DFT results

| Formula | Space group | Functional | Calculated min. direct gap [eV] |
|---|---|---|---|
| SnSO4 | P21/m | DFT-HSE06 | 5.38 |
| Li$_2$O$_3$Si | C2/c | DFT-PBE | 5.20 |
| CrK$_2$O$_6$Re | P6$_3$mc | r²SCAN+U | 1.89 |
| AsCdCs | P4/nmm | DFT-PBE | 0.28 |